Q: What does r²SCAN give for CsNa$_{3}$P$_{4}$O$_{12}$·4H$_{2}$O in Imm2, #44?
A: The average second-order on-site IFC of Cs atoms is 27 N/m, the average second-order on-site IFC of Na atoms is 56 N/m, the average second-order on-site IFC of H atoms is 279 N/m, the average second-order on-site IFC of P atoms is 1034 N/m and the average second-order on-site IFC of O atoms is 424 N/m.